{"formula": "GaN(10-10) with every top-layer Ga capped by one NH2 group and every top-layer N capped by one H", "case": "recoil ejection of Ga(NH2) from the surface, 12.65 eV center-of-mass recoil of Ga(NH2) along the outward normal, with its Ga atom 2.47 Å below the highest atom and 3 Ga-N bonds to the substrate, cell area 0.99 nm², T = 0 K, one trajectory", "xc": "r2SCAN molecular dynamics", "remark": "may be off, as the trajectory didn't conserve energy well", "pull-back force on Ga(NH2) at 144.14 fs [eV/Å]": 0.07, "pull-back force on Ga(NH2) at 202.39 fs [eV/Å]": -0.03, "pull-back force on Ga(NH2) at 263.3 fs [eV/Å]": 0.02}